DFT results

1. Ti4Mn3Fe [P4/mmm], Zr_Ti defect (next to 8 Mn), 1 in every 16 substituted: DFT (r2SCAN) (remark: doubtful) density of states N(E) averaged over approximately E_F ± 0.4 eV 0.905 states/eV per atom, spin polarization near E_F -54.14 %, net magnetic moment of the simulation cell (spin only) 12.83 μ_B, highest spin magnetic moment among all atomic sites 2.464 μ_B